Calculated properties

* D019 InNi3, -2.4% strain applied along the [1-100] axis: r²SCAN+rVV10 atomic volume 12 Å³/atom
* In5NP3As (space group Imm2), -2% uniaxial strain along [100]: HISS+SOC atomic volume 23 Å³/atom
* Gd2BiO2 (space group I4/mmm), -0.5% uniaxial strain along [001]: MACE-MPA-0 (machine-learned potential) atomic volume 21 Å³/atom
* SnPbSSe (space group #10), -1% strain applied along the [100] axis: GAM atomic volume 30 Å³/atom